When an F atom (in F2N; bonded to N; one of 2 alike) of reacted NF3 (split into F2N (on Ge) and F (on Ge)) on bare Ge(100) p(2×2) surface with tilted dimers (surface concentration Γ = 0.78 nm⁻²) is calculated with r²SCAN ΔSCF on r²SCAN+rVV10 geometries (remark: other products may be lower; less sure, as electrons probably drifted into a level that the hole pulls down), the EB(F 1s) (adsorbate-free surface E_vac = 0, calibrated to one experimental line) is 690.33 eV.
We ran DFT-r2SCAN on an In atom (with a share of the trapped electrons; neighbours O at 2.04, 2.10 and 2.10 Å; nearest metal Zn at 2.79 Å; 1.73 Å from the defect) at an O vacancy (charge 0; the missing O was bonded to 2 In and 1 Ga; nearest metals In at 1.7 Å, Ga at 1.7 Å, In at 1.8 Å, Zn at 3.4 Å and In at 3.8 Å) in low-density non-crystalline InGaZnO4 (mass density 4.75 g/cm³) (remark: a learned potential made the glass) and found that its change in atomic-sphere s occupancy Δns (same atom, with the defect minus without) is 0.07.
When threefold-coordinated Si atom bonded to two Si and one O, close to the Al2O3/Si(001) interface (0.6 Å into the Si from interface 1, the upper (001) face of Si against Al2O3, total charge 0, reaction: Si• + NH3 → Si-NH2 + H) is calculated with LC-ωPBE (remark: one path at one site in one model; the bonds that change differ from those named; the released atom ends up bonded, not free; not checked against measurements), the ETS − E(DB⁰) − E(NH3, gas) is 0.90 eV and the EFS relative to neutral DB + NH3(g) is 0.42 eV.
We ran r²SCAN-D4/SMD//B3LYP-D4 on Si–N bond cleavage by H2O, aided by H2PO4⁻(aq), in the Si(NHSiH3)3-NH2 cluster model of silicon nitride (plus 3 explicit H2O, etchant conc. 1 M, proceeding associatively) (remark: this method missed its lab check; in ωB97M-V/SMD it lies below a neighboring minimum, so is no barrier from that side) and found that its free energy of the second transition state (Si–N bond breaking) relative to the isolated reactants at 25 °C is 2.9 kJ/mol.
We ran RPBE//rev-vdW-DF2 on Co(tmeda)Cl2* + Al(CH3)3* → Co(tmeda)Cl* + Al(CH3)3Cl* on the Al/Co-terminated CoAl(110) surface (tmeda: tetramethylethylenediamine) (remark: this method puts whole depositions too far uphill; may include the slab's own magnetism) and found that its ΔE_rxn (species adsorbed separately) is -0.54 eV.
We ran DFT-r2SCAN on Cl_i in a-In-Ga-Zn-O (In:Ga:Zn = 1:2:1) (charge -1, as a chloride ion, with Cl bonded to Zn at 2.41 Å, Ga at 2.43 Å) (remark: a learned potential made the glass) and found that its highest harmonic vibrational frequency of the defect atoms (host fixed) is 255 cm-1 and its atoms-in-molecules (AIM) charge on that chlorine atom is -0.67 e.
When the aqueous conversion of [In(NH3)(H2O)5]³⁺ (octahedral, singlet) to [In(NH3)(H2O)6]³⁺ (pentagonal bipyramidal, singlet) (balanced by liquid water) is calculated with ωB97M-V/SMD//B3LYP-D4 with no outer waters (remark: not checked against measurements), the standard ΔG at 25 °C is 17.7 kJ/mol.
When SiClF3 on the Si-terminated IrSi(011) surface (axes b < a < c) is calculated with optB88-vdW//rev-vdW-DF2 (remark: the same calculation in rev-vdW-DF2 missed its lab check), the adsorption energy (negative values indicate binding) is -0.39 eV and the formation energy ΔEf with respect to gaseous HF, SiH4, HCl and H2 is -5.21 eV.
We ran ωB97M-V//ωB97X-D3(BJ) on gaseous La(OMe) (name: methoxolanthanum) (remark: not a one-electron transition, so may not be a spectrum's first strong band) and found that its lanthanum 6s content of the orbital vacated by vertical electron removal is 88 %, its lanthanum 5d content of the orbital vacated by vertical electron removal is 9 % and its r_rms (ionized orbital, vertical ionization) is 2.5 Å.
When the Si(NHSiH3)2(OH)-NHSiH3 + NH3 reaction in water (Si–N bond breaking, silicon nitride cluster model) (plus 3 explicit H2O, etchant conc. 1 M, proceeding associatively) is calculated with ωB97M-V/SMD//B3LYP-D4 (remark: this method missed its lab check), the E_elec(RC) rel. to isolated reactants is -38.8 kJ/mol, the ΔE_elec of TS1 (Si-N formation) vs. separated reactants is 21.0 kJ/mol, the electronic energy ΔE of the addition intermediate referenced to the free reactants is 10.7 kJ/mol, the electronic energy of the silicon–nitrogen bond cleavage transition state (TS2) referenced to the infinitely separated reactants is 12.4 kJ/mol and the product complex (PC) electronic energy relative to infinitely separated reactants is -52.1 kJ/mol.
We ran PBEsol + Landauer transport on Al on the Si sublattice at the (113) twin in C54 TiSi2 (coverage of 2.79 solute atoms per nm², with c the longest axis and a the shortest) (remark: the same calculation in r2SCAN missed its lab check on pure metals' clean boundaries; may not be converged) and found that its solute-induced increase in specific grain boundary resistance is 0.090 fΩ m², its specific resistance is 1.74 fΩ m², its average reflection probability R is 51.1 % and its Landauer conductance per unit area is 0.2933 ×10¹⁵ S/m².
We ran DFT-HSE06 on wurtzite BeO with 25% Mg on the cation sublattice (σ = 0, monodomain, single SQS configuration, Be36Mg12O48) (remark: not checked against measurements) and found that its piezoelectric coefficient d33 is 5.9 pm/V, its piezoelectric coefficient d31 is -2.7 pm/V, its piezoelectric coefficient d15 is -1.7 pm/V and its piezoelectric strain coefficient d33,f of a laterally clamped film, along c is 3.95 pm/V.
We ran transition-state theory on r²SCAN+rVV10 on tetrakis(tert-butoxo)hafnium adsorbed on a full inhibitor layer of aniline (bound by aniline + OH* → C6H6N* + H2O; 4.2 per nm²), less one molecule per cell, on amorphous HfO2 with 6.7×10¹⁴ OH/cm² (1.19 nm² of surface per supercell) (remark: not checked against measurements; crowded by its periodic images; one patch of a glass that a learned potential made; with estimated vibrations) and found that its Arrhenius activation energy of molecular desorption at 250 °C is 1.04 eV, its log10 A (s⁻¹), molecular desorption, 250 °C is 20.8, its log10 of the molecular desorption rate constant in s⁻¹ at 150 °C is 8.4, its log10 of the molecular desorption rate constant in s⁻¹ at 250 °C is 10.8 and its log10 of the molecular desorption rate constant in s⁻¹ at 350 °C is 12.4.
When a surface Ru atom (bonded to O and 9 Ru, and to S of the adsorbate; 1.1 Å below the adsorbate-free surface's top heavy atom; one of 2 alike) beside reacted SOCl2 (split into OS (on Ru) and 2 × Cl (on Ru)) on Ru(0001), with a quarter layer of O in hcp hollows (2×2) (coverage 0.99 per nm²) is calculated with r²SCAN on r²SCAN+rVV10 geometries (remark: other products may be lower), the Bader atomic charge q(Ru) in the electronic ground state is 0.30 e and the Bader atomic charge q(Ru) in the core-hole final state, hole charge counted is -0.03 e.
When BCl3 on a clean silicon (100) surface, p(2×2) reconstruction with asymmetric (buckled) dimers (molecularly adsorbed at 0.85 per nm²) is calculated with rev-vdW-DF2//r²SCAN+rVV10 (remark: the same calculation in r2SCAN+rVV10 missed its lab check; at best metastable, as a reacted form is lower in r2SCAN+rVV10), the E_ads (negative for stable adsorption) is -1.09 eV.
We ran r²SCAN-D4 on a saddle from the learned potential OrbMol-v2 on the gas-phase protolysis Ni(CH2CHCH2)Cp + HCl → Ni(CH2CHCH2)Cl + CpH (remark: not checked against measurements; DFT didn't confirm this saddle) and found that its electronic energy change from the separated reactants to the transition structure on the singlet potential energy surface is 50.3 kJ/mol.
We ran transition-state theory on ωB97M-V//r²SCAN+rVV10 on the reaction O-H* + Ru(dmbd)(CO)3 → O-Ru(CO)3(dmbd·H)* (Ru(dmbd)(CO)3 = tricarbonyl(2,3-dimethylbutadiene)ruthenium) at a full inhibitor layer of (dimethylamino)trimethylsilane (bound by SiMe3(NMe2) + H* → SiC3H9* + C2H7N; 2.8 per nm²), less one molecule per cell, on amorphous SiO2 with 4.1×10¹⁴ OH/cm² (supercell area 1.45 nm², p_gas = 10 Pa) (remark: not checked against measurements; one patch of a glass that a learned potential made; the product can fall back, so it assumes a further step that takes 1 s; the slab has a lower form; with estimated vibrations) and found that its log10 of the net rate per site in s⁻¹ at 150 °C, ignoring competing reactions is -23.3, its log10 of the net rate per site in s⁻¹ at 250 °C, ignoring competing reactions is -21.1 and its log10 of the net rate per site in s⁻¹ at 350 °C, ignoring competing reactions is -20.3.
When Ni3Sn (P63/mmc) is calculated with PBEsol + Boltzmann transport (remark: the same calculation in r2SCAN missed its lab check), the phonon-limited electrical resistivity along a at 673 K is 38.1 micro-ohm cm, the electron-phonon resistivity at 673 K along [001] is 14.8 micro-ohm cm and the direction-averaged phonon-limited resistivity at 673 K is 25.0 micro-ohm cm.
We ran DFT-PBEsol on fluorine at the coincidence-lattice interface of rhodium (111) with the tantalum-terminated (0001) face of WC-type TaN (one solute per 1.00 nm² of interface, lattice-matched at 16:13 surface cells with a 13.9° twist, mismatch strain of 1.5% and 1.5% taken up by TaN) (remark: the same calculation in r2SCAN missed its lab check; an idealized interface, with no sites tried inside the TaN; the conductor would break within itself first) and found that its Rice-Wang change in cleavage work per impurity atom (negative when embrittling), impurity left on the Rh side of the cleaved interface is -1.06 eV.
We ran r²SCAN+rVV10 on the coincidence interface of Al(111) with Al2-terminated α-Al2O3(0001) (commensurate 3:1 interface supercell, rotated 30°, Al2O3 strained 2.8%/2.8%) (remark: the same calculation in r2SCAN missed its lab check; an idealized interface; the interface's composition is only metastable) and found that its adhesion energy is 2.36 J/m^2.
We ran ωB97M-V//ωB97X-D3(BJ) on gaseous disilazane and found that its energy change on structural relaxation of the cation after vertical ionization is -0.47 eV.
We ran DFT-r2SCAN on interstitial O in amorphous In-Ga oxide (In:Ga = 1:1) (charge 0, as a peroxide ion, with O bonded to Ga at 1.92 Å, In at 2.27 Å, and O bonded to Ga at 1.91 Å, Ga at 2.05 Å) (remark: a learned potential made the glass) and found that its oxygen–oxygen bond length is 1.465 Å, its highest harmonic vibrational frequency of the defect atoms (host fixed) is 902 cm-1 and its average Bader charge of those O atoms is -0.70 e.
We ran DFT-HSE06 on HfO2 in the tetragonal P42/nmc phase with 3.12% anion-site N substitution and compensating vacancies on 1.56% of the O sites (Hf32O61N2 cell at its equilibrium lattice parameters) (remark: not checked against measurements; the tetragonal cell is distorted, and is tetragonal only on average) and found that its shortest lattice parameter of the pseudocubic cell is 5.068 Å, its intermediate pseudocubic lattice parameter is 5.085 Å and its long-axis lattice parameter of the pseudocubic cell is 5.169 Å.
When Yb-doped tetragonal (P42/nmc) HfO2 with Yb on 18.8% of cation sites and compensating vacancies on 4.69% of O sites (zero stress, one Hf26Yb6O61 special quasirandom structure (SQS)) is calculated with DFT-PBEsol (remark: the same calculation in r2SCAN+rVV10 missed its lab check; the tetragonal cell is distorted, and is tetragonal only on average; nearer to cubic than to tetragonal), the direction-averaged clamped-strain static permittivity is 28.6, the lowest principal static κ at fixed strain is 25.4, the intermediate principal static dielectric constant at constant strain is 28.6 and the ε_max^S (static, largest principal value) is 31.7.